Computed values

r2SCAN gives CSiZr2 (P63/mmc, no. 194) a bulk elastic modulus of 158 GPa.
MACE-MPA-0 (machine-learned potential) predicts that C4Hf5N (Immm, no. 71) has a bulk elastic modulus of 294 GPa.
MACE-MPA-0 (machine-learned potential) predicts that CdPd8 (I4/mmm, no. 139) has a bulk elastic modulus of 136 GPa.
PBEsol predicts that ordered Ba3Mg0.5Hg0.5 (I4/mmm, no. 139) has a bulk elastic modulus of 13 GPa.
r2SCAN predicts that AgAlCuSc (F-43m, no. 216) has a bulk elastic modulus of 110 GPa.
PBEsol predicts that CHf4NSi2 (P-3m1, no. 164) has a bulk elastic modulus of 182 GPa.
PET-OMat-S (machine-learned potential) gives ecandrewsite (zinc metatitanate) a bulk elastic modulus of 169 GPa.
MACE-MPA-0 (machine-learned potential) predicts that AlCu3 (Pm-3m, no. 221) (in the unit cell of Ni3Al) has a bulk elastic modulus of 225 GPa.